LAK + Boltzmann transport with a constant relaxation time gives Zr5Sn3C (space group P63/mcm) (r2SCAN structure) (remark: the same calculation in r2SCAN missed its lab check on Hall coefficients for a constant mean free path; so anisotropic that a polycrystal's value can lie far from the mean) a low-field Hall coefficient R0 for H ∥ a at T = 295 K of -5.70 ×10⁻¹⁰ m³/C, an ordinary part of the weak-field Hall coefficient at 295 K for H//c (RH < 0 if electron-like) of -9.96 ×10⁻¹⁰ m³/C and an orientationally averaged weak-field ordinary Hall coefficient at 295 K of -7.12 ×10⁻¹⁰ m³/C.
r²SCAN + Boltzmann transport with a constant mean free path gives Be2 Ca1 Ge2 (space group P4/nmm) (structure optimized with r2SCAN) (remark: this method missed its lab check; so anisotropic that a polycrystal's value can lie far from the mean) a low-field Hall coefficient R0 for H ∥ a at T = 295 K of 6.08 ×10⁻¹⁰ m³/C, an ordinary part of the weak-field Hall coefficient at 295 K for H//c (RH < 0 if electron-like) of 2.06 ×10⁻¹⁰ m³/C and an orientationally averaged weak-field ordinary Hall coefficient at 295 K of 4.74 ×10⁻¹⁰ m³/C.
LAK + Boltzmann transport with a constant relaxation time predicts that Pd1 Sb2 (space group Pa-3) (structure optimized with r2SCAN) (remark: the same calculation in r2SCAN missed its lab check on Hall coefficients for a constant mean free path) has an ordinary RH at 295 K (low-field limit, negative if electron-like) of 0.567 ×10⁻¹⁰ m³/C.
r²SCAN + Boltzmann transport with a constant mean free path gives Pb2BiAuTe2S3 (space group Pmmn) (r2SCAN structure, axes a < c < b) (remark: this method missed its lab check; without dispersion, so weakly bound layers or chains may lie too far apart; the bands' parts of the mean Hall coefficient nearly cancel, so unequal scattering could change even its sign; so anisotropic that a polycrystal's value can lie far from the mean; numerically unsure, as it hardly conducts in one direction) a low-field Hall coefficient R0 for H ∥ a at T = 295 K of 3.46 ×10⁻¹⁰ m³/C, an ordinary RH (B ∥ b, B → 0, 295 K) of 17.4 ×10⁻¹⁰ m³/C, an ordinary part of the weak-field Hall coefficient at 295 K for H//c (RH < 0 if electron-like) of -22.4 ×10⁻¹⁰ m³/C and an orientationally averaged weak-field ordinary Hall coefficient at 295 K of -0.503 ×10⁻¹⁰ m³/C.
LAK + Boltzmann transport with a constant mean free path gives Pd4 Sc5 Si6 (space group Immm) (r²SCAN geometry, a < b < c setting) (remark: the same calculation in r2SCAN missed its lab check; so anisotropic that a polycrystal's value can lie far from the mean) a low-field Hall coefficient R0 for H ∥ a at T = 295 K of -9.22 ×10⁻¹⁰ m³/C, an ordinary RH (B ∥ b, B → 0, 295 K) of 5.24 ×10⁻¹⁰ m³/C, an ordinary part of the weak-field Hall coefficient at 295 K for H//c (RH < 0 if electron-like) of 12.1 ×10⁻¹⁰ m³/C and an orientationally averaged weak-field ordinary Hall coefficient at 295 K of 2.70 ×10⁻¹⁰ m³/C.
LAK + Boltzmann transport with a constant relaxation time gives L12 Al3Zr (space group Pm-3m) (structure optimized with r2SCAN) (remark: the same calculation in r2SCAN missed its lab check on Hall coefficients for a constant mean free path) an ordinary RH at 295 K (low-field limit, negative if electron-like) of -2.17 ×10⁻¹⁰ m³/C.
HSE06 + Boltzmann transport with a constant relaxation time predicts that Be5 Sc1 (space group P6/mmm) (structure optimized with r2SCAN) (remark: the same calculation in r2SCAN missed its lab check on Hall coefficients for a constant mean free path) has a low-field Hall coefficient R0 for H ∥ a at T = 295 K of 2.29 ×10⁻¹⁰ m³/C, an ordinary part of the weak-field Hall coefficient at 295 K for H//c (RH < 0 if electron-like) of 0.812 ×10⁻¹⁰ m³/C and an orientationally averaged weak-field ordinary Hall coefficient at 295 K of 1.80 ×10⁻¹⁰ m³/C.
HSE06 + Boltzmann transport with a constant mean free path gives δ′-NbN (space group P6_3/mmc) (structure optimized with r2SCAN) (remark: the same calculation in r2SCAN missed its lab check; a component's sign depends on the scattering that is assumed) a low-field Hall coefficient R0 for H ∥ a at T = 295 K of 7.55 ×10⁻¹⁰ m³/C, an ordinary part of the weak-field Hall coefficient at 295 K for H//c (RH < 0 if electron-like) of 5.76 ×10⁻¹⁰ m³/C and an orientationally averaged weak-field ordinary Hall coefficient at 295 K of 6.96 ×10⁻¹⁰ m³/C.
PBEsol + Boltzmann transport with a constant relaxation time gives AuCu3-type YIn3 (space group Pm-3m) (r2SCAN structure) (remark: the same calculation in r2SCAN missed its lab check on Hall coefficients for a constant mean free path) an ordinary RH at 295 K (low-field limit, negative if electron-like) of -3.33 ×10⁻¹⁰ m³/C.
LAK + Boltzmann transport with a constant mean free path gives La6 Pd13 Zn4 (space group Im-3m) (structure optimized with r2SCAN) (remark: the same calculation in r2SCAN missed its lab check) an ordinary RH at 295 K (low-field limit, negative if electron-like) of 1.53 ×10⁻¹⁰ m³/C.
r²SCAN + spin-orbit coupling + Boltzmann transport with a constant relaxation time gives A15 Mo3Pt (space group Pm-3n) (r2SCAN structure) (remark: the same calculation in r2SCAN missed its lab check on Hall coefficients for a constant mean free path; the lattice has imaginary phonons at 295 K in one or more functionals) an ordinary RH at 295 K (low-field limit, negative if electron-like) of -1.36 ×10⁻¹⁰ m³/C.
r²SCAN + spin-orbit coupling + Boltzmann transport with a constant mean free path predicts that Lu1 Sn2 Zn1 (space group P4/nmm) (structure optimized with r2SCAN) (remark: the same calculation in r2SCAN missed its lab check) has a low-field Hall coefficient R0 for H ∥ a at T = 295 K of 3.39 ×10⁻¹⁰ m³/C, an ordinary part of the weak-field Hall coefficient at 295 K for H//c (RH < 0 if electron-like) of 1.88 ×10⁻¹⁰ m³/C and an orientationally averaged weak-field ordinary Hall coefficient at 295 K of 2.89 ×10⁻¹⁰ m³/C.
LAK + Boltzmann transport with a constant relaxation time predicts that LuAu4 (space group I4/m) (r2SCAN structure) (remark: the same calculation in r2SCAN missed its lab check on Hall coefficients for a constant mean free path) has a low-field Hall coefficient R0 for H ∥ a at T = 295 K of 2.23 ×10⁻¹⁰ m³/C, an ordinary part of the weak-field Hall coefficient at 295 K for H//c (RH < 0 if electron-like) of -1.10 ×10⁻¹⁰ m³/C and an orientationally averaged weak-field ordinary Hall coefficient at 295 K of 1.12 ×10⁻¹⁰ m³/C.
PBEsol + Boltzmann transport with a constant relaxation time predicts that B3 Mo3 Ni1 (space group Cmcm) (r²SCAN geometry, a < b < c setting) (remark: the same calculation in r2SCAN missed its lab check on Hall coefficients for a constant mean free path) has a low-field Hall coefficient R0 for H ∥ a at T = 295 K of -2.58 ×10⁻¹⁰ m³/C, an ordinary RH (B ∥ b, B → 0, 295 K) of -1.72 ×10⁻¹⁰ m³/C, an ordinary part of the weak-field Hall coefficient at 295 K for H//c (RH < 0 if electron-like) of -4.34 ×10⁻¹⁰ m³/C and an orientationally averaged weak-field ordinary Hall coefficient at 295 K of -2.88 ×10⁻¹⁰ m³/C.
PBEsol + Boltzmann transport with a constant relaxation time predicts that Cu1 La1 Sn1 (space group P6_3/mmc) (structure optimized with r2SCAN) (remark: the same calculation in r2SCAN missed its lab check on Hall coefficients for a constant mean free path; the mean Hall coefficient's sign depends on the scattering that is assumed; so anisotropic that a polycrystal's value can lie far from the mean) has a low-field Hall coefficient R0 for H ∥ a at T = 295 K of 17.0 ×10⁻¹⁰ m³/C, an ordinary part of the weak-field Hall coefficient at 295 K for H//c (RH < 0 if electron-like) of 18.3 ×10⁻¹⁰ m³/C and an orientationally averaged weak-field ordinary Hall coefficient at 295 K of 17.4 ×10⁻¹⁰ m³/C.
r²SCAN + Boltzmann transport with electron-phonon scattering gives ScNiGa2 (space group Cmcm) (axes a < c < b) (remark: this method missed its lab check on Hall coefficients for a constant mean free path) a low-field Hall coefficient R0 for H ∥ a at T = 295 K of 0.593 ×10⁻¹⁰ m³/C, an ordinary RH (B ∥ b, B → 0, 295 K) of 5.14 ×10⁻¹⁰ m³/C, an ordinary part of the weak-field Hall coefficient at 295 K for H//c (RH < 0 if electron-like) of 3.64 ×10⁻¹⁰ m³/C, an orientationally averaged weak-field ordinary Hall coefficient at 295 K of 3.12 ×10⁻¹⁰ m³/C and a phonon-limited Hall mobility at 295 K from direction-averaged transport coefficients of 16 cm²/Vs.
LAK + Boltzmann transport with a constant mean free path predicts that Cu4 Na1 S4 (space group P-3m1) (structure optimized with r2SCAN) (remark: the same calculation in r2SCAN missed its lab check; so anisotropic that a polycrystal's value can lie far from the mean; numerically unsure, as it hardly conducts in one direction) has a low-field Hall coefficient R0 for H ∥ a at T = 295 K of 6.75 ×10⁻¹⁰ m³/C, an ordinary part of the weak-field Hall coefficient at 295 K for H//c (RH < 0 if electron-like) of 10.1 ×10⁻¹⁰ m³/C and an orientationally averaged weak-field ordinary Hall coefficient at 295 K of 7.87 ×10⁻¹⁰ m³/C.
r²SCAN + Boltzmann transport with a constant mean free path predicts that Ge3 Ta5 (space group I4/mcm) (structure optimized with r2SCAN) (remark: this method missed its lab check; the mean Hall coefficient's sign depends on the scattering that is assumed) has a low-field Hall coefficient R0 for H ∥ a at T = 295 K of 1.84 ×10⁻¹⁰ m³/C, an ordinary part of the weak-field Hall coefficient at 295 K for H//c (RH < 0 if electron-like) of 23.3 ×10⁻¹⁰ m³/C and an orientationally averaged weak-field ordinary Hall coefficient at 295 K of 9.00 ×10⁻¹⁰ m³/C.
PBEsol + Boltzmann transport with a constant mean free path predicts that α-La (structure optimized with r2SCAN) (remark: the same calculation in r2SCAN missed its lab check; the structure isn't fully relaxed; the lattice has imaginary phonons at 295 K in one or more functionals) has a low-field Hall coefficient R0 for H ∥ a at T = 295 K of -3.77 ×10⁻¹⁰ m³/C, an ordinary part of the weak-field Hall coefficient at 295 K for H//c (RH < 0 if electron-like) of -4.47 ×10⁻¹⁰ m³/C and an orientationally averaged weak-field ordinary Hall coefficient at 295 K of -4.01 ×10⁻¹⁰ m³/C.
HSE06 + Boltzmann transport with a constant relaxation time predicts that Ag1 Ti2 (space group I4/mmm) (structure optimized with r2SCAN) (remark: the same calculation in r2SCAN missed its lab check on Hall coefficients for a constant mean free path) has a low-field Hall coefficient R0 for H ∥ a at T = 295 K of 2.39 ×10⁻¹⁰ m³/C, an ordinary part of the weak-field Hall coefficient at 295 K for H//c (RH < 0 if electron-like) of 2.02 ×10⁻¹⁰ m³/C and an orientationally averaged weak-field ordinary Hall coefficient at 295 K of 2.27 ×10⁻¹⁰ m³/C.
LAK + Boltzmann transport with a constant mean free path predicts that Ge1 La1 Pt1 (space group I4_1md) (structure optimized with r2SCAN) (remark: the same calculation in r2SCAN missed its lab check) has a low-field Hall coefficient R0 for H ∥ a at T = 295 K of 3.29 ×10⁻¹⁰ m³/C, an ordinary part of the weak-field Hall coefficient at 295 K for H//c (RH < 0 if electron-like) of 0.123 ×10⁻¹⁰ m³/C and an orientationally averaged weak-field ordinary Hall coefficient at 295 K of 2.23 ×10⁻¹⁰ m³/C.
HSE06 + Boltzmann transport with a constant relaxation time predicts that LaAuSb2 (space group P4/nmm) (r2SCAN structure) (remark: the same calculation in r2SCAN missed its lab check on Hall coefficients for a constant mean free path; without dispersion, so weakly bound layers or chains may lie too far apart; the mean Hall coefficient's sign depends on the scattering that is assumed; so anisotropic that a polycrystal's value can lie far from the mean) has a low-field Hall coefficient R0 for H ∥ a at T = 295 K of -12.4 ×10⁻¹⁰ m³/C, an ordinary part of the weak-field Hall coefficient at 295 K for H//c (RH < 0 if electron-like) of 0.873 ×10⁻¹⁰ m³/C and an orientationally averaged weak-field ordinary Hall coefficient at 295 K of -7.98 ×10⁻¹⁰ m³/C.
r²SCAN + spin-orbit coupling + Boltzmann transport with a constant mean free path predicts that Nb2GaC MAX phase (space group P6_3/mmc) (structure optimized with r2SCAN) (remark: the same calculation in r2SCAN missed its lab check; a component's sign depends on the scattering that is assumed; so anisotropic that a polycrystal's value can lie far from the mean) has a low-field Hall coefficient R0 for H ∥ a at T = 295 K of -0.959 ×10⁻¹⁰ m³/C, an ordinary part of the weak-field Hall coefficient at 295 K for H//c (RH < 0 if electron-like) of 1.25 ×10⁻¹⁰ m³/C and an orientationally averaged weak-field ordinary Hall coefficient at 295 K of -0.221 ×10⁻¹⁰ m³/C.
HSE06 + Boltzmann transport with a constant relaxation time predicts that Ga1 La3 (space group Pm-3m) (structure optimized with r2SCAN) (remark: the same calculation in r2SCAN missed its lab check on Hall coefficients for a constant mean free path; the lattice has imaginary phonons at 295 K in one or more functionals) has an ordinary RH at 295 K (low-field limit, negative if electron-like) of -0.838 ×10⁻¹⁰ m³/C.